Calculations on SmPd2Pb (P63/mmc) with r²SCAN (remark: 4f moments left out) yield a net moment of 0.0 μB per atom.
Calculations on GaAsO<sub>4</sub> (P2/c, No. 13) with r2SCAN+rVV10 yield a net moment of 0.0 μB per atom.
Calculations on BaO<sub>4</sub> (Immm, No. 71) with r2SCAN+rVV10 yield a net moment of 0.4 μB per atom.
Calculations on GaTa (Cmcm, No. 63) with r²SCAN yield a net moment of 0.0 μB per atom.
With r2SCAN+rVV10, we obtain for Rb<sub>3</sub>AsSe<sub>3</sub> (P2<sub>1</sub>3, No. 198) a net moment of 0.0 μB per atom.
Calculations on VLi<sub>2</sub>F<sub>6</sub> (P4<sub>2</sub>/mnm, No. 136) with r2SCAN+rVV10 (remark: the magnetic order is undecided) yield a net moment of 0.1 μB per atom.
Calculations on HfSi<sub>5</sub>N<sub>8</sub> (Cmc2<sub>1</sub>, No. 36) with HSE yield a net moment of 0.0 μB per atom.
Calculations on LiSr<sub>4</sub>GdAg<sub>6</sub>As<sub>6</sub>O<sub>24</sub> (P-1, No. 2) with r²SCAN (remark: the magnetic order is undecided) yield a net moment of 0.2 μB per atom.
With r2SCAN+rVV10, we obtain for IrSbPS<sub>4</sub>Cl<sub>3</sub> (P-1, No. 2) a net moment of 0.0 μB per atom.
With r2SCAN+rVV10, we obtain for Co2Sn3Te3 (P21/c) a net moment of 0.0 μB per atom.
With r2SCAN+rVV10, we obtain for SnMgRb<sub>2</sub>Se<sub>2</sub>S<sub>2</sub> (P-42<sub>1</sub>m, No. 113) a net moment of 0.0 μB per atom.
Calculations on Cu2W2O7 (P21/c) with r²SCAN yield a net moment of 0.0 μB per atom.
With r²SCAN, we obtain for ZrRb<sub>2</sub>Te<sub>3</sub> (P2<sub>1</sub>/c, No. 14) a net moment of 0.0 μB per atom.
Calculations on Os<sub>3</sub>ReV<sub>12</sub> (Pm-3m, No. 221) with GGA-PBEsol yield a net moment of 0.0 μB per atom.
With r2SCAN+rVV10, we obtain for Zn<sub>11</sub>Se<sub>10</sub>Cl<sub>2</sub> (P-4m2, No. 115) a net moment of 0.0 μB per atom.
Calculations on NdAlF6 (R-3) with r²SCAN (remark: 4f moments left out) yield a net moment of 0.0 μB per atom.